DFT results

compound, space group, theory, formation enthalpy [eV per atom]
CuCNTe, R3m, r²SCAN, 0.30